Formula; Space group; Case; Method; WF [eV]
Sc4Ni2IrCu; R-3m; (11-20) surface plane, top layer Sc4Ni2IrCu, then Sc4Ni2IrCu; DFT (r2SCAN); 3.62
TiNb5C4; C2/m; (001) surface plane, top layer half a layer of Nb, then Nb and C; DFT (r2SCAN); 3.26